First-principles data

At the r2SCAN+rVV10 level, a surface Zr atom (bonded to 6 O, and to Cl of the adsorbate; 1.6 Å below the adsorbate-free surface's top heavy atom; one of 2 alike) beside the adsorbed product of the step O-H* + SiCl4 → O-SiCl3* + HCl on hydroxylated m-ZrO₂(1̄11) at a bridging OH coverage of 4.5 nm⁻² (adsorption density 0.75 nm⁻²) (remark: the product may have lower forms) shows a d_min(Zr–O) of 2.00 Å, a largest bonded Zr–O distance of 2.28 Å and a zirconium–chlorine bond distance to the adsorbate of 3.02 Å.